Calculated properties

formula; symmetry; system; method; remark; result
HfSeTe; P3m1; sheet, 3 layers; vdW-DF-cx; -; DOS within ~0.2 eV of E_F 0.220 states/eV per atom
In4CuAg (100) surface; #97; 13.5-Å-thick slab; revPBE; -; DOS within ~0.2 eV of E_F 0.403 states/eV per atom
VMoN2; P-6m2; (11-20) surface, 6.9 Å film; DFT-PBE; -; DOS within ~0.2 eV of E_F 0.568 states/eV per atom
PtSeTe; #156; -; DFT (LDA); -; "DOS within ~0.2 eV of E_F 0.338 states/eV per atom; mean carrier speed at the Fermi energy 5.406 10⁵ m/s"
AlMnY (100) surface; #129; 6.3-Å-thick slab; DFT-r2SCAN; -; "DOS within ~0.2 eV of E_F 0.746 states/eV per atom; DOS spin polarization near E_F 3.78 %; largest single-site spin moment (m_max) 3.044 μB"
ScBN2; #12; -; DFT-PBE; -; DOS within ~0.2 eV of E_F 0.122 states/eV per atom
corundum-type Ti2O3; R-3c; (0001) surface, 9.3 Å film; RPBE; -; DOS within ~0.2 eV of E_F 1.087 states/eV per atom
CdI2-type palladium ditelluride (11-20) surface; -; 8.1-Å-thick slab; DFT-PBEsol; doubtful; DOS within ~0.2 eV of E_F 0.547 states/eV per atom
Cu; -; (111) film, about 10 Å thick, with Au for the outermost Cu; DFT-PBEsol; -; DOS within ~0.2 eV of E_F 0.290 states/eV per atom
TiGeSi (001) surface; #15; 8.6-Å-thick slab; DFT-PBEsol; -; DOS within ~0.2 eV of E_F 0.861 states/eV per atom
MgZn2-type Mg2Ba (10-10) surface; -; 5.6-Å-thick slab; AM05; doubtful; DOS within ~0.2 eV of E_F 0.788 states/eV per atom
body-centered cubic tantalum (111) surface; -; 6.7-Å-thick slab; DFT-PBE; -; DOS within ~0.2 eV of E_F 1.214 states/eV per atom
GaBi; P4/nmm; (100) surface, 11.7 Å film; LDA (VWN); -; DOS within ~0.2 eV of E_F 0.475 states/eV per atom
CeIr2Si2; I4/mmm; (100) surface, 8.1 Å film; DFT-PBEsol; doubtful; DOS within ~0.2 eV of E_F 1.261 states/eV per atom
Fe2SiP (010) surface; #26; 11.8-Å-thick slab; DFT-PBEsol; doubtful; DOS within ~0.2 eV of E_F 1.177 states/eV per atom
PdTe (palladium monotelluride); -; film, in (11-20) orientation,, with a thickness of about 10 Å; DFT (LDA); -; DOS within ~0.2 eV of E_F 0.588 states/eV per atom
Heusler AlAu2Mn (110) surface; -; 9.0-Å-thick slab; RPBE; -; "DOS within ~0.2 eV of E_F 0.462 states/eV per atom; DOS spin polarization near E_F -28.87 %; largest single-site spin moment (m_max) 4.057 μB"
anatase iridium oxide; #141; -; AM05; -; DOS within ~0.2 eV of E_F 0.597 states/eV per atom
Zr3N2; #167; -; DFT-PBE; -; DOS within ~0.2 eV of E_F 0.421 states/eV per atom
RuCuBaAs2; #119; -; vdW-DF-cx; -; DOS within ~0.2 eV of E_F 0.738 states/eV per atom
FeMnV2 (110) surface; #123; 8.0-Å-thick slab; DFT (LDA); doubtful; DOS within ~0.2 eV of E_F 0.863 states/eV per atom
Zr3RuW2Si3; Amm2; (010) surface, 6.1 Å film; DFT-PBE; -; DOS within ~0.2 eV of E_F 0.876 states/eV per atom
K (potassium); #229; (110) surface plane, 11.1-Å-thick slab; vdW-DF2; -; DOS within ~0.2 eV of E_F 0.693 states/eV per atom
HfTe2 (hafnium ditelluride); #164; -; DFT-PBEsol; -; "DOS within ~0.2 eV of E_F 0.296 states/eV per atom; mean carrier speed at the Fermi energy 5.290 10⁵ m/s"
VTa5C6 (100) surface; #12; 13.2-Å-thick slab; DFT (LDA); -; DOS within ~0.2 eV of E_F 0.317 states/eV per atom
ordered Ga0.5Al0.5 (100) surface; #39; 4.6-Å-thick slab; LDA (VWN); -; DOS within ~0.2 eV of E_F 0.494 states/eV per atom
NbTiSi4 (110) surface; #22; 8.3-Å-thick slab; DFT-PBE; -; DOS within ~0.2 eV of E_F 0.471 states/eV per atom
hcp gold (0001) surface; #194; 12.0-Å-thick slab; DFT-PBEsol; -; DOS within ~0.2 eV of E_F 0.323 states/eV per atom
Os2LuSi2 (100) surface; #139; 8.2-Å-thick slab; DFT-PBEsol; -; DOS within ~0.2 eV of E_F 0.843 states/eV per atom
Al3Ru2; #139; -; optB86b-vdW; -; DOS within ~0.2 eV of E_F 0.267 states/eV per atom
TaGe2; P6222; (0001) surface, 6.8 Å film; vdW-DF-cx; -; DOS within ~0.2 eV of E_F 0.663 states/eV per atom
SnC (tin carbide); #156; (11-20) surface plane, 7.1-Å-thick slab; DFT-PBEsol; -; DOS within ~0.2 eV of E_F 0.153 states/eV per atom